Simulation summary

We ran PBE on AuCl₆Li₅ in R3, no. 146 (+2.4% [0001] uniaxial strain, lateral dimensions fixed) and found that its mean distance to the nearest neighbour is 2.410 Å, its shortest distance from Cl to its first shell of neighbours is 2.398 Å and its longest distance from Cl to its first shell of neighbours is 2.658 Å.